crystal, space group, method, result
Cu₃PTe₄, No. 215, LDA, density of states within about 0.2 eV of the Fermi energy 0.427 states/eV per atom
BaCa₂S₃, No. 71, GGA-PBEsol, average electron effective mass 0.47 mₑ